Dy2IrAu (#225) by r2SCAN -> ρ(300 K) for 8 nm × 8 nm wire from r2SCAN 23.8 μΩ·cm
CsAgGe2Cl6 (#205) by r2SCAN -> shear modulus G 4 GPa, Young's modulus 10 GPa